| Compound | Case | Theory | Remark | Result |
|---|---|---|---|---|
| 5-layer stack of BN in Ab Bc Ca Ac Ca stacking | sites lettered from the bottom, anions in capitals | DFT-LDA | not checked against measurements | VBM relative to the vacuum level above -5.839 eV; E_C − E_vac,top -2.031 eV |
| a 4-layer stack of WS2 in AbA CaC AcA CbC stacking | sites lettered from the bottom, anions in capitals | rev-vdW-DF2 | not checked against measurements | VBM relative to the vacuum level above -5.436 eV; E_C − E_vac,top -4.319 eV |
| 3-layer MoS2 slab with the stacking sequence AbA BcB CbC | sites lettered from the bottom, anions in capitals | rev-vdW-DF2 | not checked against measurements | VBM relative to the vacuum level above -5.615 eV; E_C − E_vac,top -4.546 eV |
| single-layer α-In2Se3 | relaxed from a polar start, fourfold metal below and sixfold above | r2SCAN+rVV10 | not checked against measurements; another form is lower than the polar one | valence band maximum at 0.30 of the way from Γ to M relative to the upper vacuum level -6.708 eV; CBM at Γ vs. vacuum (top surface) -5.505 eV |
| AbA/BcB/CaC/AbA/BcB-stacked 5L MoSe2 | sites lettered from the bottom, anions in capitals | rev-vdW-DF2 | not checked against measurements | VBM relative to the vacuum level above -5.304 eV; E_C − E_vac,top -4.440 eV |
| a 5-layer stack of WSe2 in AbA CaC AbA CaC AcA stacking | sites lettered from the bottom, anions in capitals | rev-vdW-DF2 with spin-orbit coupling | not checked against measurements | zone-center VBM energy with the top-side vacuum level set to zero -5.009 eV; projected weight of the highest-energy valence band state on layer 1 from the bottom 6 %; projected weight of the highest-energy valence band state on layer 2 from the bottom 27 %; projected weight of the highest-energy valence band state on layer 3 from the bottom 42 %; projected weight of the highest-energy valence band state on layer 4 from the bottom 22 %; projected weight of the highest-energy valence band state on layer 5 from the bottom 4 % |